Simulation summary

MACE-MPA-0 (machine-learned potential) gives triclinic ordered Mg0.2Cd0.4Hg0.4O (P1) a G_VRH of 18.84 GPa, a VRH Young's modulus of 52.91 GPa, a highest Gamma-point phonon wavenumber of the calculated cell of 474.2 cm-1, a ν_VRH of 0.405, a polycrystalline P-wave velocity of 3.998 km/s and a S-wave velocity of the polycrystalline material of 1.600 km/s. DFT-PBEsol gives rhombohedral ordered InP0.4As0.2Sb0.4 (R3m) a G_VRH of 23.52 GPa, a VRH Young's modulus of 61.35 GPa, a C11 of 86.69 GPa, a C12 of 37.68 GPa, a C13 of 30.64 GPa and a C33 of 98.81 GPa. SevenNet-0 (machine-learned potential) predicts that Ti4CuGaC2 (P-6m2) (remark: doubtful: the cell is unstable against strain in DFT) has a G_VRH of 64.31 GPa, a VRH Young's modulus of 165.7 GPa, a C11 of 238.5 GPa, a C12 of 108.5 GPa, a C13 of 79.76 GPa and a C33 of 180.7 GPa. PET-MAD-S 1.6 (machine-learned potential) gives Rb3Sc3Te4Se2 (C2/m) a G_VRH of 21.56 GPa, a VRH Young's modulus of 53.48 GPa, a highest Gamma-point phonon wavenumber of the calculated cell of 260.3 cm-1, a mixing energy relative to RbScTe2 and RbScSe2 in the R-3m structure of 10.67 meV per atom, a ν_VRH of 0.240 and a polycrystalline P-wave velocity of 3.710 km/s. SOGGA gives tetragonal SrLu2S2H4 (I4/mmm) a G_VRH of 59.25 GPa, a VRH Young's modulus of 142.4 GPa, a C11 of 164.8 GPa, a C12 of 36.72 GPa, a C13 of 46.27 GPa and a C33 of 130.0 GPa. PET-OMat-S (machine-learned potential) predicts that monoclinic Hf3TaRh4 (Cm) has a G_VRH of 49.32 GPa, a VRH Young's modulus of 136.0 GPa, a highest Gamma-point phonon wavenumber of the calculated cell of 198.0 cm-1, a mixing energy relative to TaRh and HfRh in the P21/m structure of 9.902 meV per atom, a ν_VRH of 0.379 and a polycrystalline P-wave velocity of 4.335 km/s. DFT-r2SCAN predicts that cotunnite-type CaH2 (Pnma) has a G_VRH of 35.33 GPa, a VRH Young's modulus of 85.50 GPa, a ν_VRH of 0.210, a polycrystalline P-wave velocity of 6.992 km/s and a S-wave velocity of the polycrystalline material of 4.237 km/s. PET-OMat-S (machine-learned potential) predicts that trigonal RuCo3Ni2 (P3m1) has a G_VRH of 97.09 GPa, a VRH Young's modulus of 249.8 GPa, a C11 of 345.7 GPa, a C12 of 141.9 GPa, a C13 of 110.5 GPa and a C33 of 340.1 GPa. PET-OMAD-S (machine-learned potential) predicts that rock-salt ZnO (Fm-3m) has a G_VRH of 71.32 GPa, a VRH Young's modulus of 188.0 GPa, a C11 of 238.9 GPa, a C12 of 138.3 GPa, a C44 of 90.15 GPa and a highest Gamma-point phonon wavenumber of the calculated cell of 456.0 cm-1. In the lab, ZnO (P63mc) shows a Young's modulus of 123.5 GPa (ceramic, pore-free). In the lab, ZnO (wurtzite, P63mc) shows a shear modulus of 45 GPa. DFT-PBEsol predicts that rhombohedral FrFeF6 (R-3) has a G_VRH of 5.03 GPa, a VRH Young's modulus of 12.81 GPa, a C11 of 17.37 GPa, a C12 of 3.96 GPa, a C13 of 4.01 GPa and a C33 of 28.62 GPa. PET-MAD-S 1.6 (machine-learned potential) predicts that NaCd2InSeS3 (Cm) has a G_VRH of 11.66 GPa, a VRH Young's modulus of 32.24 GPa, a highest Gamma-point phonon wavenumber of the calculated cell of 311.8 cm-1, a mixing energy relative to NaCd2InS4 and NaCd2InSe4 in the I-42m structure of 0.649 meV per atom, a ν_VRH of 0.382 and a polycrystalline P-wave velocity of 3.825 km/s. PET-OMAD-S (machine-learned potential) predicts that cubic NbWMo2 (F-43m) has a G_VRH of 86.17 GPa, a VRH Young's modulus of 231.1 GPa, a C11 of 390.2 GPa, a C12 of 167.6 GPa, a C44 of 72.53 GPa and a ν_VRH of 0.341. rVV10 gives rhombohedral As2SSe2 (R-3m) a G_VRH of 26.34 GPa, a VRH Young's modulus of 65.63 GPa, a C11 of 113.8 GPa, a C12 of 26.78 GPa and a C13 of 23.82 GPa. PET-MAD-S 1.6 (machine-learned potential) predicts that TaNb2Mo3 (Amm2) has a G_VRH of 66.05 GPa, a VRH Young's modulus of 173.4 GPa, a ν_VRH of 0.313, a polycrystalline P-wave velocity of 4.747 km/s, a S-wave velocity of the polycrystalline material of 2.477 km/s and a Debye characteristic temperature from elastic data of 321.9 K. DFT-PBEsol predicts that orthorhombic ordered Cd0.5Hg0.5S0.25Te0.75 (Pmm2) has a G_VRH of 13.81 GPa, a VRH Young's modulus of 37.60 GPa, a ν_VRH of 0.361, a polycrystalline P-wave velocity of 3.061 km/s, a S-wave velocity of the polycrystalline material of 1.426 km/s and a Debye characteristic temperature from elastic data of 150.9 K. MACE-MPA-0 (machine-learned potential) gives tetragonal WPtCu (I4mm) a G_VRH of 89.76 GPa, a VRH Young's modulus of 237.7 GPa, a C11 of 380.3 GPa, a C12 of 188.3 GPa, a C13 of 187.3 GPa and a C33 of 227.7 GPa. PET-MAD-S 1.6 (machine-learned potential) predicts that triclinic ordered CuIn0.5Al0.5SeS (P1) has a G_VRH of 26.02 GPa, a VRH Young's modulus of 69.15 GPa, a highest Gamma-point phonon wavenumber of the calculated cell of 410.5 cm-1, a mixing energy relative to Cu2InAlS4 and Cu2InAlSe4 in the I-4 structure of 3.247 meV per atom, a ν_VRH of 0.329 and a polycrystalline P-wave velocity of 4.620 km/s. PET-OMAD-S+D3(BJ) (machine-learned potential) predicts that monoclinic ordered Sn0.5SiGe1.5N4 (Pm) has a G_VRH of 69.79 GPa, a VRH Young's modulus of 182.0 GPa, a highest Gamma-point phonon wavenumber of the calculated cell of 983.6 cm-1, a mixing energy relative to SnSi5N8 and SnGe5N8 in the Pm structure of -1.074 meV per atom, a ν_VRH of 0.304 and a Vickers hardness H_V from an empirical formula of 10.54 GPa. PET-OMAD-S (machine-learned potential) gives monoclinic Y2PtGa3 (Cm) a G_VRH of 42.10 GPa, a VRH Young's modulus of 109.5 GPa, a ν_VRH of 0.300, a polycrystalline P-wave velocity of 4.209 km/s, a S-wave velocity of the polycrystalline material of 2.249 km/s and a Debye characteristic temperature from elastic data of 278.6 K. DFT-PBEsol predicts that InAlGa2S6 (Cm) has a G_VRH of 33.35 GPa, a VRH Young's modulus of 86.28 GPa, a ν_VRH of 0.294, a polycrystalline P-wave velocity of 5.384 km/s and a S-wave velocity of the polycrystalline material of 2.910 km/s. DFT-PBEsol predicts that Ge5S3Te2 (C2/m) has a G_VRH of 42.82 GPa, a VRH Young's modulus of 102.8 GPa, a ν_VRH of 0.201, a polycrystalline P-wave velocity of 4.576 km/s, a S-wave velocity of the polycrystalline material of 2.800 km/s and a Debye characteristic temperature from elastic data of 329.9 K. MACE-MPA-0 (machine-learned potential) predicts that orthorhombic Ti4N (Cmmm) has a G_VRH of 61.76 GPa, a VRH Young's modulus of 162.8 GPa, a ν_VRH of 0.318, a polycrystalline P-wave velocity of 7.027 km/s, a S-wave velocity of the polycrystalline material of 3.628 km/s and a Debye characteristic temperature from elastic data of 495.4 K. SevenNet-l3i5 (machine-learned potential) gives Sr2ThLi2Se5 (C2/m) a G_VRH of 19.11 GPa, a VRH Young's modulus of 49.43 GPa, a ν_VRH of 0.293, a polycrystalline P-wave velocity of 3.579 km/s, a S-wave velocity of the polycrystalline material of 1.936 km/s and a Debye characteristic temperature from elastic data of 215.6 K. PET-OMat-S (machine-learned potential) gives tetragonal Co4Al3Ge (P4/mmm) a G_VRH of 71.35 GPa, a VRH Young's modulus of 187.5 GPa, a C11 of 221.6 GPa, a C12 of 145.7 GPa, a C13 of 138.2 GPa and a C33 of 225.4 GPa.